Simulation summary

InYAuAg in F-43m, cubic
functional: DFT (LDA)
volume: 20 Å³/atom

TlHF2 in R-3m, +0.5% uniaxial strain along [0001]
functional: DFT-PBEsol
remark: without LO-TO splitting
highest zone-center phonon frequency: 1446 cm-1

PbHg2ZnS4 in Pmm2
functional: TASK
mean electron effective mass: 0.28 m_e

HfNb3C4 in Cmmm, orthorhombic
functional: DFT (r2SCAN)
density: 9.102 g/cm³
mean distance to the nearest neighbour: 2.249 Å
lattice constant a: 6.394 Å
lattice constant b: 9.034 Å
lattice constant c: 3.192 Å
mean distance from the Nb site to its 6 nearest neighbours: 2.253 Å